IrIn6 in P4/mmm; DFT-r2SCAN; Vzz(Ir): 1.54 ×10²¹ V/m²; (Vxx − Vyy)/Vzz at the Ir site: 0.00; size of the Ir NMR quadrupolar coupling CQ: 30.3 MHz; maximum iridium nuclear quadrupole resonance (NQR) frequency: 15.1 MHz
hexagonal Au1 Ba3 Ge2 In3 in P6̄2m; DFT-r2SCAN; Vzz(Au): -5.09 ×10²¹ V/m²; (Vxx − Vyy)/Vzz at the Au site: 0.00
triclinic Cu7 Ir1 Zn4 in P1̄; DFT-r2SCAN; Vzz(Ir): 5.32 ×10²¹ V/m²; (Vxx − Vyy)/Vzz at the Ir site: 0.69; size of the Ir NMR quadrupolar coupling CQ: 105 MHz; maximum iridium nuclear quadrupole resonance (NQR) frequency: 56.4 MHz
orthorhombic Mg4 Pt1 in Pbam; DFT-r2SCAN; Vzz(Pt): 1.10 ×10²¹ V/m²; (Vxx − Vyy)/Vzz at the Pt site: 0.98
orthorhombic Al1 Au1 Yb1 in Pnma; DFT-r2SCAN; Vzz(Au): 20.1 ×10²¹ V/m²; (Vxx − Vyy)/Vzz at the Au site: 0.54; size of the Au NMR quadrupolar coupling CQ: 266 MHz; maximum gold nuclear quadrupole resonance (NQR) frequency: 139 MHz
orthorhombic Ir1 Pd1 in Pmmn; DFT-r2SCAN; Vzz(Ir): 4.40 ×10²¹ V/m²; (Vxx − Vyy)/Vzz at the Ir site: 0.34; size of the Ir NMR quadrupolar coupling CQ: 86.8 MHz; maximum iridium nuclear quadrupole resonance (NQR) frequency: 44.3 MHz
tetragonal Au1 Ca2 Sn1 in P4/mmm; DFT-r2SCAN; Vzz(Au): -2.52 ×10²¹ V/m²; (Vxx − Vyy)/Vzz at the Au site: 0.00
K6HgSe4 in P63mc; r2SCAN+rVV10; Vzz(Hg): 2.35 ×10²¹ V/m²; (Vxx − Vyy)/Vzz at the Hg site: 0.00; size of the Hg NMR quadrupolar coupling CQ: 22.0 MHz; maximum mercury nuclear quadrupole resonance (NQR) frequency: 11.0 MHz
orthorhombic Ca3 Pt1 Sr1 in Cmmm; DFT-r2SCAN; Vzz(Pt): 10.1 ×10²¹ V/m²; (Vxx − Vyy)/Vzz at the Pt site: 0.16
monoclinic Cu1 Sr5 in Cm; DFT-r2SCAN; Vzz(Cu): -2.23 ×10²¹ V/m²; (Vxx − Vyy)/Vzz at the Cu site: 0.19; size of the Cu NMR quadrupolar coupling CQ: 11.9 MHz; maximum copper nuclear quadrupole resonance (NQR) frequency: 5.97 MHz
Tm4Os7Ge6 in Im-3m; DFT-r2SCAN; Vzz(Ge): -0.40 ×10²¹ V/m²; (Vxx − Vyy)/Vzz at the Ge site: 0.00; size of the Ge NMR quadrupolar coupling CQ: 1.92 MHz; maximum germanium nuclear quadrupole resonance (NQR) frequency: 0.320 MHz
K2HgZn2Se4 in C2/m; r2SCAN+rVV10; Vzz(Hg): 43.8 ×10²¹ V/m²; (Vxx − Vyy)/Vzz at the Hg site: 0.05
monoclinic Ir1 Pt1 Te4 in P2/m; r2SCAN+rVV10; Vzz(Pt): 8.86 ×10²¹ V/m²; (Vxx − Vyy)/Vzz at the Pt site: 0.42; Vzz(Ir): 10.6 ×10²¹ V/m²; (Vxx − Vyy)/Vzz at the Ir site: 0.04; size of the Ir NMR quadrupolar coupling CQ: 208 MHz; maximum iridium nuclear quadrupole resonance (NQR) frequency: 104 MHz
Ba4Pt2Au in I-42d; DFT-r2SCAN; Vzz(Pt): -11.8 ×10²¹ V/m²; (Vxx − Vyy)/Vzz at the Pt site: 0.51
cubic Au1 Ba1 Ga1 in P2₁3; DFT-r2SCAN; Vzz(Au): 39.4 ×10²¹ V/m²; (Vxx − Vyy)/Vzz at the Au site: 0.00
orthorhombic Pt1 Zn2 in Pnma; DFT-r2SCAN; Vzz(Pt): -8.59 ×10²¹ V/m²; (Vxx − Vyy)/Vzz at the Pt site: 0.30
Ca2PtSb in P21/m; r2SCAN+rVV10; Vzz(Pt): 32.0 ×10²¹ V/m²; (Vxx − Vyy)/Vzz at the Pt site: 0.61
RhIrB in P21/m; DFT-r2SCAN; Vzz(Ir): -10.6 ×10²¹ V/m²; (Vxx − Vyy)/Vzz at the Ir site: 0.36; size of the Ir NMR quadrupolar coupling CQ: 208 MHz; maximum iridium nuclear quadrupole resonance (NQR) frequency: 106 MHz
Ti4AuC2P in P-6m2; DFT-r2SCAN; Vzz(Au): -30.3 ×10²¹ V/m²; (Vxx − Vyy)/Vzz at the Au site: 0.00; size of the Au NMR quadrupolar coupling CQ: 401 MHz; maximum gold nuclear quadrupole resonance (NQR) frequency: 200 MHz; Vzz(C): 0.12 ×10²¹ V/m²
RbK2Hg2Br7 in I4/mmm; r2SCAN+rVV10; Vzz(Hg): -7.43 ×10²¹ V/m²; (Vxx − Vyy)/Vzz at the Hg site: 0.00; size of the Hg NMR quadrupolar coupling CQ: 69.6 MHz; maximum mercury nuclear quadrupole resonance (NQR) frequency: 34.8 MHz
rhombohedral Al4 Ni3 Pt1 in R3; DFT-r2SCAN; Vzz(Pt): 0.08 ×10²¹ V/m²; (Vxx − Vyy)/Vzz at the Pt site: 0.00
skutterudite LaOs₄P₁₂; DFT-r2SCAN; Vzz(Os): 17.6 ×10²¹ V/m²; (Vxx − Vyy)/Vzz at the Os site: 0.00; size of the Os NMR quadrupolar coupling CQ: 366 MHz; maximum osmium nuclear quadrupole resonance (NQR) frequency: 183 MHz
orthorhombic Cu1 Ir1 Zr1 in Cmcm; DFT-r2SCAN; Vzz(Ir): -9.73 ×10²¹ V/m²; (Vxx − Vyy)/Vzz at the Ir site: 0.08; size of the Ir NMR quadrupolar coupling CQ: 192 MHz; maximum iridium nuclear quadrupole resonance (NQR) frequency: 96.1 MHz
Sr4Au2Zn in R-3m; DFT-r2SCAN; Vzz(Au): -11.5 ×10²¹ V/m²; (Vxx − Vyy)/Vzz at the Au site: 0.00; size of the Au NMR quadrupolar coupling CQ: 152 MHz; maximum gold nuclear quadrupole resonance (NQR) frequency: 76.0 MHz
tetragonal Cs1 H5 Hg1 Rb2 in I4/mcm; DFT-r2SCAN; Vzz(Hg): -4.77 ×10²¹ V/m²; (Vxx − Vyy)/Vzz at the Hg site: 0.00; size of the Hg NMR quadrupolar coupling CQ: 44.6 MHz; maximum mercury nuclear quadrupole resonance (NQR) frequency: 22.3 MHz
Cu2HgO in I41/amd; DFT-r2SCAN; Vzz(Hg): 7.94 ×10²¹ V/m²; (Vxx − Vyy)/Vzz at the Hg site: 0.00
monoclinic Ce1 H4 Ir1 in C2/c; DFT-r2SCAN; Vzz(Ir): 83.3 ×10²¹ V/m²; (Vxx − Vyy)/Vzz at the Ir site: 0.04; size of the Ir NMR quadrupolar coupling CQ: 1644 MHz; maximum iridium nuclear quadrupole resonance (NQR) frequency: 822 MHz
YMgIr in Pnma; DFT-r2SCAN; Vzz(Ir): -12.5 ×10²¹ V/m²; (Vxx − Vyy)/Vzz at the Ir site: 0.33; size of the Ir NMR quadrupolar coupling CQ: 247 MHz; maximum iridium nuclear quadrupole resonance (NQR) frequency: 126 MHz
Pd2AuZn5 in I4/mmm; DFT-r2SCAN; Vzz(Au): 1.55 ×10²¹ V/m²; (Vxx − Vyy)/Vzz at the Au site: 0.00
rhombohedral Ba2 Ni2 Rh1 in R3̄m; r2SCAN+rVV10; Vzz(Ba): -2.77 ×10²¹ V/m²; (Vxx − Vyy)/Vzz at the Ba site: 0.00; size of the Ba NMR quadrupolar coupling CQ: 15.8 MHz; maximum barium nuclear quadrupole resonance (NQR) frequency: 7.90 MHz
LuPt2B in P6222; DFT-r2SCAN; Vzz(Pt): 16.6 ×10²¹ V/m²; (Vxx − Vyy)/Vzz at the Pt site: 0.33
orthorhombic Ir1 Mn1 O4 in Cmmm; r2SCAN+U; Vzz(Mn): 2.40 ×10²¹ V/m²; (Vxx − Vyy)/Vzz at the Mn site: 0.93; size of the Mn NMR quadrupolar coupling CQ: 19.1 MHz; maximum manganese nuclear quadrupole resonance (NQR) frequency: 5.11 MHz; Vzz(Ir): 20.2 ×10²¹ V/m²; (Vxx − Vyy)/Vzz at the Ir site: 0.58